Simulation summary

gallium zinc oxide (amorphous, 1 Ga per 1 Zn), Ga atom (bonded to 5 O; 3.69 Å from the defect) at interstitial H (charge -1; as H on metal; nearest metals Zn at 1.7 Å, Zn at 1.7 Å, Ga at 3.1 Å, Ga at 3.2 Å and Ga at 3.4 Å) by DFT-r2SCAN (remark: not checked against measurements; a learned potential made the glass; usually not the lowest form at this charge; without the cell's charged background, about 0.2 eV higher per unit of positive charge; with the core hole its sign may differ) => initial-state Ga 1s core-level binding energy shift relative to the Ga average in the defect-free film 0.03 eV, ΔEB(Ga 1s, initial state) with respect to the same site in the defect-free cell -0.14 eV
amorphous In-Ga-Zn oxide (In:Ga:Zn = 1:4:1), Ga atom (bonded to 4 O; 3.91 Å from the defect) at an O vacancy (charge 0; the missing O was bonded to 1 In and 2 Ga; nearest metals In at 1.2 Å, Ga at 1.6 Å, Ga at 3.2 Å, Ga at 3.3 Å and Ga at 3.4 Å) by DFT-r2SCAN (remark: not checked against measurements; a learned potential made the glass; includes a lasting rearrangement of the glass; with the core hole its sign may differ) => initial-state Ga 1s core-level binding energy shift relative to the Ga average in the defect-free film -0.18 eV, ΔEB(Ga 1s, initial state) with respect to the same site in the defect-free cell -0.17 eV
a-Ga2O3, Ga atom (bonded to 5 O; to 4 O without the defect; 2.49 Å from the defect) at interstitial H (charge -1; as H on metal; nearest metals Ga at 1.5 Å, Ga at 2.5 Å, Ga at 2.8 Å, Ga at 3.2 Å and Ga at 3.4 Å) by DFT-r2SCAN (remark: not checked against measurements; a learned potential made the glass; usually not the lowest form at this charge; without the cell's charged background, about 0.2 eV higher per unit of positive charge; with the core hole its sign may differ) => initial-state Ga 1s core-level binding energy shift relative to the Ga average in the defect-free film -0.09 eV, ΔEB(Ga 1s, initial state) with respect to the same site in the defect-free cell -0.30 eV
indium gallium oxide (amorphous, 1 In per 1 Ga), Ga atom (bonded to 4 O; 1.78 Å from the defect) at an O vacancy (charge +2; the missing O was bonded to 1 In and 2 Ga; nearest metals Ga at 1.8 Å, Ga at 2.3 Å, In at 2.5 Å, In at 3.1 Å and In at 3.4 Å) by DFT-r2SCAN (remark: not checked against measurements; a learned potential made the glass; without the cell's charged background, about 0.2 eV higher per unit of positive charge; with the core hole its sign may differ) => initial-state Ga 1s core-level binding energy shift relative to the Ga average in the defect-free film -0.03 eV, ΔEB(Ga 1s, initial state) with respect to the same site in the defect-free cell -0.15 eV
amorphous In-Ga oxide (In:Ga = 1:5), Ga atom (bonded to 5 O; 3.78 Å from the defect) at an O vacancy holding one H (charge +1; as H on metal; the missing O was bonded to 1 In and 2 Ga; nearest metals Ga at 1.7 Å, In at 2.1 Å, Ga at 2.3 Å, Ga at 3.2 Å and Ga at 3.4 Å) by DFT-r2SCAN (remark: not checked against measurements; a learned potential made the glass; without the cell's charged background, about 0.2 eV higher per unit of positive charge; with the core hole its sign may differ) => initial-state Ga 1s core-level binding energy shift relative to the Ga average in the defect-free film -0.15 eV, ΔEB(Ga 1s, initial state) with respect to the same site in the defect-free cell 0.09 eV
gallium zinc oxide (amorphous, 5 Ga per 1 Zn), Ga atom (with a share of the trapped electrons; neighbours O at 1.86, 1.88 and 1.98 Å; nearest metal Ga at 2.38 Å; 1.7 Å from the defect) at an O vacancy with one H 3.9 Å away (charge -1; as H on metal; the missing O was bonded to 2 Ga and 2 Zn; the metals nearest to the vacant site are Ga at 1.4 Å, Ga at 1.7 Å, Ga at 2.1 Å, Ga at 3.0 Å and Ga at 3.6 Å) by DFT-r2SCAN (remark: not checked against measurements; a learned potential made the glass; metals trap two of the electrons; without the cell's charged background, about 0.2 eV higher per unit of positive charge; with the core hole its sign may differ) => initial-state Ga 1s core-level binding energy shift relative to the Ga average in the defect-free film -0.10 eV, ΔEB(Ga 1s, initial state) with respect to the same site in the defect-free cell -0.40 eV
indium gallium oxide (amorphous, 1 In per 2 Ga), Ga atom (bonded to 4 O; 3.58 Å from the defect) at interstitial H (charge -1; as H on metal; nearest metals Ga at 1.7 Å, Ga at 1.9 Å, In at 3.3 Å, Ga at 3.4 Å and Ga at 3.4 Å) by DFT-r2SCAN (remark: not checked against measurements; a learned potential made the glass; usually not the lowest form at this charge; without the cell's charged background, about 0.2 eV higher per unit of positive charge; with the core hole its sign may differ) => initial-state Ga 1s core-level binding energy shift relative to the Ga average in the defect-free film 0.18 eV, ΔEB(Ga 1s, initial state) with respect to the same site in the defect-free cell -0.08 eV